Calculated properties

Q: What does r²SCAN+rVV10 give for the etch step (*N)3Si(NH2) + HCl(g) → (*N)2SiCl(NH2) + *NH (HCl breaking the Si-N back bond) on (101̄0) surface of β-Si₃N₄ terminated by NH₂ (4.5 nm⁻²) and NH (4.5 nm⁻²) (1.32 nm² cell) (remark: a proton is already shared or passed in the adsorbed state)?
A: The zero-point energy correction to the adsorption energy prior to reaction is 0.17 eV.

Task: estimate the r²SCAN+rVV10 result for the etch step COF2(g) → COF (on 1 Ge) + F (on 1 Ge) (COF2 breaking its C-F bond) on bare Ge(111), with adatoms and rest atoms (2×2) (1.66 nm² cell).
Answer: zero-point energy correction to the adsorption energy prior to reaction 0.01 eV and ZPE correction to the reaction energy (separated reactants → product) -0.03 eV